| crystal | symmetry | case | theory | remark | result |
|---|---|---|---|---|---|
| bare Mo(110) | - | band of the symmetric C-H stretch of CH3 bonded to three Mo (one mode per cell) at the reacting site after the step OMe* → O* + CH3* (earlier: OMe is adsorbed alone), 1.1 nm² cell | rev-vdW-DF2 | such values missed their lab check in r2SCAN+rVV10; the product may have lower forms | vibrational frequency in the harmonic approximation 2604 1/cm |
| wurtzite GaN | P63mc | In on Ga's site next to interstitial Be, charge +2, Cs symmetry, local vibrational mode: the highest of 5, mainly a stretch of N-Be | r²SCAN | - | vibrational frequency in the harmonic approximation 900 1/cm; harmonic LVM frequency for ¹⁵N instead of ¹⁴N at one nitrogen located 1.63 Å from the defect beryllium 892 1/cm |
| amorphous SiO2 with a surface OH density of 4.1 nm⁻² | - | band of the O-H stretch of OH bonded to Hf (the lower in wavenumber of 2 such; one mode per cell) at the reacting site after the step O-H* + O-Hf(OH)3* → (O)2Hf(OH)2* + H2O (earlier: HfCl4 binds at O-H and loses Cl as HCl, then H2O replaces the grafted group's Cl with OH, releasing HCl (three times)), simulation cell of 1.5 nm² | r2SCAN+rVV10 | such values missed their lab check in r2SCAN+rVV10; one small patch, and a learned potential made the glass; the product may have lower forms | vibrational frequency in the harmonic approximation 3831 1/cm; anharmonic frequency (Morse estimate) 3647 1/cm; ω_harm (D in place of H) 2789 1/cm |
| hydroxylated m-HfO2(-111) with 2.3 terminal and 2.3 bridging OH groups per nm² | - | band of the bend of OH bonded to two Hf (the 2nd highest in wavenumber of 5 such; one mode per cell) at the reacting site before the step O-H* + RuCp2 → O-Ru(C5H5)* + CpH, simulation cell of 1.3 nm² | rev-vdW-DF2 | such values missed their lab check in r2SCAN+rVV10 | vibrational frequency in the harmonic approximation 955 1/cm |
| bare Ru(0001) | - | band of the bend of CH bonded to two C and Ru (mixed with the C-C stretch of CH bonded to two C and Ru; the highest in wavenumber of 6 such; 2 modes per cell) at the reacting site after the step RuCp2 → C10H9Ru* + H* (RuCp2 dissociates at a C-H bond of a ring), 1.0 nm² cell | r2SCAN+rVV10 | such values missed their lab check in r2SCAN+rVV10; the product may have lower forms | intensity-weighted mean harmonic frequency 1434 1/cm; ω_harm (D in place of H) 1317 1/cm |
| hydroxyl-terminated α-Al2O3(0001) (15.3 μ-OH/nm²) | - | band of the O-H stretch of OH bonded to two Al (2 modes per cell) at the reacting site before the step O-H* + (O)2HfCl2* → (O)3HfCl* + HCl (earlier: HfCl4 binds at O-H and loses Cl as HCl, then the grafted group loses Cl as HCl to another O-H), simulation cell of 1.4 nm² | PBEsol | such values missed their lab check in r2SCAN+rVV10 | intensity-weighted mean harmonic frequency 3668 1/cm |
| cubic Sc2O3 | Ia-3 | Al on Sc's site next to N on O's site, charge +4, C1 symmetry, local vibrational mode: the 2nd highest of 6 found about its light atoms, an asymmetric O-N-O stretch | r²SCAN | its lab check passed, but had no case like this | vibrational frequency in the harmonic approximation 1067 1/cm; ν̃_harm (¹⁴N → ¹⁵N at the defect's N) 1046 1/cm |
| a-Si3N4 surface model with NH2 and NH terminations (areal densities of 4.3 and 4.3 nm⁻², respectively) | - | band of the symmetric N-H stretch of NH2 bonded to Si (2 modes per cell) at the reacting site before the step N-H* + HfCl4 → N-HfCl3* + HCl, simulation cell of 1.2 nm² | PBEsol | such values missed their lab check in r2SCAN+rVV10; one small patch, and a learned potential made the glass | intensity-weighted mean harmonic frequency 3397 1/cm |
| amorphous InGaZnO4 with a surface OH density of 6.9 nm⁻² | - | band of the bend of OH bonded to Ga (one mode per cell) at the reacting site before the step O-SiH2(NHtBu)* + H2O → O-SiH2(OH)* + tBuNH2 (earlier: SiH2(NHtBu)2 binds at O-H and loses NHtBu as tBuNH2), simulation cell of 1.2 nm² | rev-vdW-DF2 | such values missed their lab check in r2SCAN+rVV10; one small patch, and a learned potential made the glass | vibrational frequency in the harmonic approximation 840 1/cm |
| pristine MgO(100) | - | gain peak (mostly the antisymmetric C-H stretch of CH3 bonded to Si) in the infrared difference spectrum (after less before, reacting groups only, field normal to the surface, 20 cm-1 line width) of the step SiMe3(NMe2) → SiMe3* + NMe2*, simulation cell of 1.4 nm² | r2SCAN+rVV10 | such values missed their lab check in r2SCAN+rVV10; the product may have lower forms | vibrational frequency in the harmonic approximation 3097 1/cm |
| adsorbate-free Si(001)-(2x1) | - | band of the symmetric stretch of H bonded to Ge and Si (one mode per cell) at the reacting site after the step Ge2H6(g) → Ge2H5* + H* (at the two atoms of one dimer (bare Ge and bare Ge)), simulation cell of 2.4 nm² | r2SCAN+rVV10 | the product may have lower forms | vibrational frequency in the harmonic approximation 921 1/cm; ω_harm (D in place of H) 656 1/cm |
| α-quartz GeO2 | P3_121, #152 | (P_Ge + V_Ge) complex, charge -1, C1 symmetry, local vibrational mode: the 3rd highest of 6 found about its light atoms, in a phonon gap | RPBE at r2SCAN's lattice | its lab check passed, but had no case like this; further local modes may be missing | vibrational frequency in the harmonic approximation 651 1/cm |
| 2H-WSe2 | - | (P_Se + Re_W) complex, 2H polytype, at the measured lattice, charge 0, Cs symmetry, local vibrational mode: the 3rd highest of 3 | RPBE | - | vibrational frequency in the harmonic approximation 324 1/cm |
| bare W(110) | - | band of the Mo-Cl stretch of Cl bonded to Mo (one mode per cell) at the reacting site before the step MoO2Cl* → MoO2* + Cl* (earlier: MoO2Cl2 dissociates at its bond to Cl), 1.1 nm² cell | rev-vdW-DF2 | such values missed their lab check in r2SCAN+rVV10; other bonds also changed, which the equation doesn't show | vibrational frequency in the harmonic approximation 368 1/cm |
| bixbyite In2O3 | Ia-3, #206 | (Si_In + O_i) complex, charge +1, C1 symmetry, local vibrational mode: the highest of 5 found about its light atoms, mainly a stretch of O-O | HSE06 at r2SCAN's lattice | its lab check passed, but had no case like this | vibrational frequency in the harmonic approximation 1039 1/cm |
| cubic ZnTe | - | (P_Te + H_i) complex, charge 0, C3v symmetry, local vibrational mode: the highest of 7 found about its light atoms, mainly a stretch of P-H | PBEsol at r2SCAN's lattice | the defect has a further local mode, which wasn't calculated | harmonic vibrational frequency (64-site supercell, single k-point) 2138 1/cm |
| diamond-cubic Ge | - | (B_Ge + P_Ge) complex, at the measured lattice, charge 0, C3v symmetry, local vibrational mode: the 3rd highest of 4, 2-fold degenerate | r²SCAN | - | vibrational frequency in the harmonic approximation 324 1/cm; harmonic vibrational frequency (64-site supercell, single k-point) 327 1/cm |
| zinc-blende GaP | F-43m, #216 | (N_P + Zn_Ga) complex, charge -1, C3v symmetry, local vibrational mode: the 2nd highest of 2 | PBEsol at r2SCAN's lattice | - | harmonic vibrational frequency (64-site supercell, single k-point) 440 1/cm |
| β-Ga2O3 | C2/m | Li on Ga's site next to N on O's site, charge +3, at a 4-fold site of Ga and a 3-fold site of O, C1 symmetry, local vibrational mode: the highest of 3, mainly a stretch of O-N | r²SCAN | its lab check passed, but had no case like this | vibrational frequency in the harmonic approximation 1407 1/cm; ν̃_harm (¹⁴N → ¹⁵N at the defect's N) 1380 1/cm; ω_harm (¹⁶O→¹⁸O, one O at 1.23 Å from defect N) 1374 1/cm |
| hydroxylated bixbyite Y2O3(111) surface with 3.1 bridging OH/nm² | - | band of the umbrella of CH3 bonded to Si (3 modes per cell) at the reacting site after the step O-H* + SiMe3(NMe2) → O-SiMe3* + HNMe2, simulation cell of 1.9 nm² | rev-vdW-DF2 | such values missed their lab check in r2SCAN+rVV10; the product may have lower forms | intensity-weighted mean harmonic frequency 1227 1/cm |